Computed values

| Crystal | Symmetry | System | Method | Remark | Result |
|---|---|---|---|---|---|
| InGaZnO4 | P2/m, #10 | (W_{In}–V_{Ga}) defect complex, Ga and Zn ordered in rows, charge -1, spin 1/2, on the In site with 6 O at a mean 2.19 Å, about C1 symmetry, nucleus: Ga with 5 O at 1.79 to 2.14 Å, 3.62 Å from the atom with the most spin | DD-PBE0 on HSE06 geometries | sensitive to the k-mesh; the isotropic part lacks core polarization | gallium-69 contact hyperfine constant 24.1 MHz; Ga-69 dipolar hyperfine constant A_dip (A∥ = A_iso + 2A_dip) 1.61 MHz |
| monoclinic ZrO2 | - | Pt_{Zr}, M_tot = 2 μ_B at q = +2, M_tot = 1 μ_B at q = +1 | DD-r2SCAN | the same atoms are lower as another defect; the carrier changes its orbital on the way; the host also self-traps holes; from an extrapolated curve; such barriers missed their lab check, and real ones can be far lower | classical barrier to hole trapping by the defect in charge state +1, from configuration-coordinate curves 0.01 eV |
| gaseous SiPhF3 | - | name: trifluoro(phenyl)silane | binary-encounter-Bethe (BEB) theory on G0W0 levels//ωB97X-D3(BJ) | not checked against measurements | total electron impact ionisation cross-section at 70 eV 18.2 Å²; total electron impact ionisation cross-section at 100 eV 18.3 Å²; total electron impact ionisation cross-section at 200 eV 15.3 Å²; total electron impact ionisation cross-section at 500 eV 9.35 Å²; total electron impact ionisation cross-section at 1000 eV 5.77 Å² |
| In-Ga-Zn oxide (amorphous, 2:3:1 metal atomic ratio) | - | In atom (with a share of the trapped electrons; neighbours O at 2.18, 2.19, 2.23 and 2.24 Å; nearest metal Ga at 2.69 Å; 3.87 Å from the defect) at an O vacancy holding one H (charge -1; as H on metal; the missing O was bonded to 1 In, 1 Ga and 2 Zn; nearest metals Zn at 1.8 Å, Zn at 1.9 Å, Ga at 2.1 Å, In at 2.4 Å and In at 3.4 Å) | HSE06 on r2SCAN geometries | such values missed their lab check, which had only other elements; a learned potential made the glass; metals trap two of the electrons, and in HSE06 such forms are almost never as stable as charge +1 | ¹¹⁵In NQCC (C_Q) -175 MHz; η (EFG) 0.83 |
| CoSi2 | Fm-3m | Ir migration by the vacancy mechanism, on Co's site, paired with a vacancy of Co | r2SCAN | - | net atomic charge of Ir from Bader analysis, lowest-energy state -2.56 e; μ(Ir) in the lowest-energy state 0 μB; ground-state relaxation volume 4.1 Å3; shortest Ir–Si interatomic distance in the most stable configuration 2.39 Å |
| p(2×2) asymmetric-dimer phase of clean Si0.5Ge0.5(100) | - | C atom (in C2H5; bonded to 3 H and C) of reacted ZnEt2 (split into C2H5Zn (on Ge) and C2H5 (on Si)), surface coverage 0.82 nm⁻² | r2SCAN+rVV10 | one random arrangement of the alloy; other products may be lower | bonded C–H distance 1.09 Å; C-C bond distance 1.53 Å; perpendicular height above the outermost heavy atom of the adsorbate-free substrate 1.5 Å |
| Sc(acac)3 adsorbed on Al/Sc-terminated Al3Sc(111) precovered with 15.3 Al per nm² | - | 2.03 nm² cell, acac: acetylacetonate | rev-vdW-DF2 | the surface itself rearranges; an adsorbed state may be short-lived | shortest interfacial Sc–Al bond, adsorbate Sc to surface Al 3.29 Å; shortest interfacial O–Al bond, adsorbate O to surface Al 1.87 Å; shortest interfacial C–Al bond, adsorbate C to surface Al 2.11 Å; maximum C-C bond length within the adsorbate 1.52 Å; maximum Sc-O bond length within the adsorbate 2.26 Å; maximum C-O bond length within the adsorbate 1.48 Å |
| MgO | - | (N_{O}–N_{O}) defect complex, charge -1, spin 1/2, about D2h symmetry, nucleus: N with 6 Mg at 2.09 to 2.12 Å, part of the defect and with the most spin, mean of 2 alike | DD-PBE0 on HSE06 geometries | - | isotropic hyperfine parameter A_iso of ¹⁴N 18.0 MHz; ¹⁴N anisotropic hyperfine constant b (A∥ = a + 2b) 22.0 MHz; e²Qq/h (¹⁴N) 3.96 MHz; N↑ − N↓ in the atom's Voronoi cell 0.456 electrons |